Calculated properties

antipolar orthorhombic (Pbca) ZrO2 with Ca on 3.12% of the cation sites and compensating vacancies on 1.56% of the O sites, stress-free, one quasi-random Zr31CaO63 cell
functional: r²SCAN+rVV10
remark: not checked against measurements
energy relative to the polar orthorhombic Pca2_1 phase: -11.9 meV per formula unit

ZrO₂ with the tetragonal P42/nmc structure, relaxed lattice, no epitaxial constraint
functional: r2SCAN
remark: the same calculation in r2SCAN+rVV10 missed its lab check
energy relative to the polar orthorhombic Pca2_1 phase: 30.4 meV per formula unit

(Al,Y):HfO₂, tetragonal P42/nmc, 6.25% Al plus 6.25% Y cation-site substitution with compensating vacancies on 3.12% of O sites, zero stress, one Hf₂₈Al₂Y₂O₆₂ special quasirandom structure (SQS)
functional: r²SCAN+rVV10
remark: this method missed its lab check; the polar phase is strongly distorted; the tetragonal cell is distorted, and is tetragonal only on average
energy relative to the polar orthorhombic Pca2_1 phase: -42.0 meV per formula unit

monoclinic Hf₀.₅Zr₀.₅O₂, space group P21/c, doped with cobalt (9.38% of cation sites) and containing 4.69% compensating oxygen vacancies, zero stress, one Zr₁₅Hf₁₄Co₃O₆₁ special quasirandom structure (SQS)
functional: LDA
remark: not checked against measurements
energy relative to the polar orthorhombic Pca2_1 phase: -38.7 meV per formula unit